NaZnP [P4/nmm]
functional: DD-r2SCANH with spin-orbit coupling
calculated band gap: 1.90 eV

Na12Co4(CO3)4(PO4)3(SeO4) [P1]
functional: r2SCAN+U
bulk modulus: 65 GPa

Cd3GaSbTe3 [R3m]
functional: G0W0 with spin-orbit coupling
calculated band gap: 0.85 eV

Nd3SbTe2 [Immm]
functional: r2SCAN+rVV10
shear modulus: 31 GPa
Young's modulus: 80 GPa

Hf3CuN [Cmcm]
functional: r²SCAN
volume: 15.8 Å³ per atom

Dy3Sb2Te (010) surface [Immm]
functional: r²SCAN
remark: on (010), N next to Dy, H to Dy and Sb
barrier to splitting adsorbed NH3 in r2SCAN: 1.80 eV
barrier to splitting gaseous NH3 in r2SCAN: 0.69 eV
transition-state energy for splitting NH3 in r2SCAN: 0.694 eV

TaFePt2 [I4/mmm]
functional: r²SCAN
bulk modulus: 251 GPa

WSeS [P-3m1]
functional: r²SCAN
electronic permittivity by r2SCAN: 11.23